First-principles data

According to r²SCAN, Sc2Pd9Ag (space group P4/mmm) has a volume of 15.6 Å3/atom.

At the r²SCAN level, YCo2Zn3 (space group Imma) shows a volume of 15.4 Å3/atom.

According to r²SCAN, La2Rh5Ga2Sn (space group P4/mbm) has a NN Rh–Ga separation of 2.48 Å, a NN Rh–Sn separation of 2.86 Å and a NN La–Ga separation of 2.88 Å.

According to r²SCAN, cesium hexafluorovanadate(V) (CsVF6) (space group R-3m) has a ΔEf of -3.10 eV atom⁻¹.